Simulation summary

At the r²SCAN level, vanadium incorporated on the lanthanum sublattice in hexagonal La2O3 in P-3m1 (total magnetization (μB): 0 for q = +2, 1 for q = +1) (remark: from an extrapolated curve; such barriers missed their lab check, and real ones can be far lower) shows a classical thermal barrier for electron capture from the 1D configuration-coordinate model, starting charge state +2 of 0.15 eV.
According to r²SCAN, the Ga(Al)-V(Al) complex in wurtzite AlN in P6_3mc (total magnetization (μB): 2 for q = -1, 1 for q = -2) (remark: from an extrapolated curve; such barriers missed their lab check, and real ones can be far lower) has a classical barrier for hole capture at charge state -2 (configuration-coordinate diagram) of 1.57 eV.